First-principles data

We ran HSE06 hybrid DFT on a calcium dopant on an aluminum site in 2H-AlN (charge 0, spin 1/2, about Cs symmetry, nucleus: Al with 4 N at 1.86 to 1.90 Å, 1.9 Å from the atom with the most spin, mean of 2 alike) and found that its ²⁷Al quadrupolar coupling constant is 6.27 MHz, its η_Q is 0.69, its Voronoi atomic spin population ρ is -0.005 electrons, its l = 0 projected spin population in the atom's PAW sphere is -0.003 electrons, its integrated p spin density inside the atomic PAW sphere is -0.006 electrons and its d contribution to the site's PAW-sphere spin magnetisation is 0.003 electrons. We ran DD-PBE0 on HSE06 geometries on a complex of a calcium dopant on an aluminum site and a germanium dopant on an aluminum site in α-Al2O3 (#167) (charge -1, spin 1/2, about C3 symmetry, nucleus: Al with 6 O at 1.85 to 2.00 Å, 3.54 Å from the atom with the most spin, mean of 3 alike) (remark: this charge is never the stable one) and found that its ²⁷Al quadrupolar coupling constant is -3.92 MHz and its Voronoi atomic spin population ρ is 0.002 electrons.